According to r2SCAN+U, Na2FeCl4 in Pbam has a maximum altermagnetic spin splitting of 0.06 eV, an average AM spin splitting of 0.006 eV and an energy gain of the most stable altermagnetic configuration over the lowest non-altermagnetic one of 0.2 meV per magnetic atom.
According to r²SCAN, SrCu2ZnO4 in P4/mmm has a maximum altermagnetic spin splitting of 0.30 eV, an average AM spin splitting of 0.083 eV and an energy gain of the most stable altermagnetic configuration over the lowest non-altermagnetic one of 16.3 meV per magnetic atom.
According to r²SCAN, NaMoOF2 in Imma has a maximum altermagnetic spin splitting of 0.05 eV, an average AM spin splitting of 0.008 eV and an energy gain of the most stable altermagnetic configuration over the lowest non-altermagnetic one of 14.3 meV per magnetic atom.
At the r2SCAN+U level, Mn3Fe2O2F8 in Pnnm shows a maximum altermagnetic spin splitting of 0.00 eV, an average AM spin splitting of 0.000 eV and an energy gain of the most stable altermagnetic configuration over the lowest non-altermagnetic one of 4.2 meV per magnetic atom.
At the r2SCAN+U level, Fe2ClF5 in Imm2 shows a maximum altermagnetic spin splitting of 0.56 eV, an average AM spin splitting of 0.081 eV and an energy gain of the most stable altermagnetic configuration over the lowest non-altermagnetic one of 35.9 meV per magnetic atom.
At the r2SCAN+U level, F5FeNi in C2, No. 5 shows a maximum altermagnetic spin splitting of 0.17 eV, an average AM spin splitting of 0.027 eV and an energy gain of the most stable altermagnetic configuration over the lowest non-altermagnetic one of 6.9 meV per magnetic atom.
According to r2SCAN+U, F2OV in Pna21, No. 33 has a maximum altermagnetic spin splitting of 0.01 eV, an average AM spin splitting of 0.003 eV and an energy gain of the most stable altermagnetic configuration over the lowest non-altermagnetic one of 0.1 meV per magnetic atom.
According to r2SCAN+U, V3O4 in I41md has a maximum altermagnetic spin splitting of 0.15 eV, an average AM spin splitting of 0.033 eV and an energy gain of the most stable altermagnetic configuration over the lowest non-altermagnetic one of 2.5 meV per magnetic atom.
According to r²SCAN, BiCu2NaO4 in P4/nmm, No. 129 has a maximum altermagnetic spin splitting of 0.27 eV, an average AM spin splitting of 0.056 eV and an energy gain of the most stable altermagnetic configuration over the lowest non-altermagnetic one of 3.7 meV per magnetic atom.
According to r²SCAN, NbTcO4 in P21 has a maximum altermagnetic spin splitting of 0.53 eV, an average AM spin splitting of 0.115 eV and an energy gain of the most stable altermagnetic configuration over the lowest non-altermagnetic one of -1.4 meV per magnetic atom.
According to r²SCAN, Co2Li2S5Sn in C2, No. 5 has a maximum altermagnetic spin splitting of 0.24 eV, an average AM spin splitting of 0.035 eV and an energy gain of the most stable altermagnetic configuration over the lowest non-altermagnetic one of 5.8 meV per magnetic atom.
At the r2SCAN+rVV10 level, Fe2VS4 in Pc shows a maximum altermagnetic spin splitting of 0.26 eV, an average AM spin splitting of 0.039 eV and an energy gain of the most stable altermagnetic configuration over the lowest non-altermagnetic one of 14.3 meV per magnetic atom.
According to r2SCAN+U, F4MnV in P21/c, No. 14 has a maximum altermagnetic spin splitting of 0.03 eV, an average AM spin splitting of 0.006 eV and an energy gain of the most stable altermagnetic configuration over the lowest non-altermagnetic one of 5.0 meV per magnetic atom.
At the r²SCAN level, CuFOTl in Ima2, No. 46 shows a maximum altermagnetic spin splitting of 0.14 eV, an average AM spin splitting of 0.031 eV and an energy gain of the most stable altermagnetic configuration over the lowest non-altermagnetic one of 1.0 meV per magnetic atom.
According to r2SCAN+U, F15Fe4Mn in C2/c, No. 15 has a maximum altermagnetic spin splitting of 0.15 eV, an average AM spin splitting of 0.057 eV and an energy gain of the most stable altermagnetic configuration over the lowest non-altermagnetic one of 9.7 meV per magnetic atom.
At the r2SCAN+rVV10 level, FePO4 in Cmcm shows a maximum altermagnetic spin splitting of 0.18 eV, an average AM spin splitting of 0.030 eV and an energy gain of the most stable altermagnetic configuration over the lowest non-altermagnetic one of 8.6 meV per magnetic atom.
According to r2SCAN+U, Co2(PO4)F in I41/amd has a maximum altermagnetic spin splitting of 0.23 eV, an average AM spin splitting of 0.055 eV and an energy gain of the most stable altermagnetic configuration over the lowest non-altermagnetic one of 3.6 meV per magnetic atom.
At the r²SCAN level, Cl2Co2O in Fddd, No. 70 shows a maximum altermagnetic spin splitting of 0.31 eV, an average AM spin splitting of 0.050 eV and an energy gain of the most stable altermagnetic configuration over the lowest non-altermagnetic one of 54.8 meV per magnetic atom.
At the r2SCAN+U level, CoCsO2 in Cmce, No. 64 shows a maximum altermagnetic spin splitting of 0.15 eV, an average AM spin splitting of 0.014 eV and an energy gain of the most stable altermagnetic configuration over the lowest non-altermagnetic one of 0.1 meV per magnetic atom.
At the r²SCAN level, InO6OsTc in P-421m, No. 113 shows a maximum altermagnetic spin splitting of 0.41 eV, an average AM spin splitting of 0.086 eV and an energy gain of the most stable altermagnetic configuration over the lowest non-altermagnetic one of 41.9 meV per magnetic atom.
At the r2SCAN+U level, Mn2FeOF5 in P-421m shows a maximum altermagnetic spin splitting of 0.41 eV, an average AM spin splitting of 0.083 eV and an energy gain of the most stable altermagnetic configuration over the lowest non-altermagnetic one of 1.5 meV per magnetic atom.
At the r2SCAN+U level, Rb2CoF5 in P4/mmm shows a maximum altermagnetic spin splitting of 0.05 eV, an average AM spin splitting of 0.003 eV and an energy gain of the most stable altermagnetic configuration over the lowest non-altermagnetic one of 0.2 meV per magnetic atom.
According to r2SCAN+U, FeCl2 in Pnnm has a maximum altermagnetic spin splitting of 0.37 eV, an average AM spin splitting of 0.060 eV and an energy gain of the most stable altermagnetic configuration over the lowest non-altermagnetic one of 12.7 meV per magnetic atom.
At the r²SCAN level, F4LiMn in P21/c, No. 14 shows a maximum altermagnetic spin splitting of 0.16 eV, an average AM spin splitting of 0.056 eV and an energy gain of the most stable altermagnetic configuration over the lowest non-altermagnetic one of -0.1 meV per magnetic atom.
At the r2SCAN+U level, CoLiO2 in Pna21, No. 33 shows a maximum altermagnetic spin splitting of 0.10 eV, an average AM spin splitting of 0.024 eV and an energy gain of the most stable altermagnetic configuration over the lowest non-altermagnetic one of 16.1 meV per magnetic atom.
According to r2SCAN+U, orthorhombic perovskite CoF3Na has a maximum altermagnetic spin splitting of 0.01 eV, an average AM spin splitting of 0.003 eV and an energy gain of the most stable altermagnetic configuration over the lowest non-altermagnetic one of 11.2 meV per magnetic atom.
At the r2SCAN+U+rVV10 level, ClCo2O4P in I41/amd, No. 141 shows a maximum altermagnetic spin splitting of 0.31 eV, an average AM spin splitting of 0.045 eV and an energy gain of the most stable altermagnetic configuration over the lowest non-altermagnetic one of 5.1 meV per magnetic atom.
According to r²SCAN, sederholmite (NiSe) has a maximum altermagnetic spin splitting of 1.03 eV, an average AM spin splitting of 0.215 eV and an energy gain of the most stable altermagnetic configuration over the lowest non-altermagnetic one of 110.1 meV per magnetic atom.
At the r2SCAN+U level, NdVO3 in Pnma shows a maximum altermagnetic spin splitting of 0.05 eV, an average AM spin splitting of 0.012 eV and an energy gain of the most stable altermagnetic configuration over the lowest non-altermagnetic one of 6.7 meV per magnetic atom.
According to r²SCAN, MnFeTaO6 in P-421m has a maximum altermagnetic spin splitting of 0.58 eV and an average AM spin splitting of 0.123 eV.
At the r2SCAN+U level, FeNbO4 in I41md, No. 109 shows a maximum altermagnetic spin splitting of 0.61 eV, an average AM spin splitting of 0.102 eV and an energy gain of the most stable altermagnetic configuration over the lowest non-altermagnetic one of 28.1 meV per magnetic atom.
According to r2SCAN+U+rVV10, Br2FFe in C2/c, No. 15 has a maximum altermagnetic spin splitting of 0.38 eV, an average AM spin splitting of 0.034 eV and an energy gain of the most stable altermagnetic configuration over the lowest non-altermagnetic one of 43.6 meV per magnetic atom.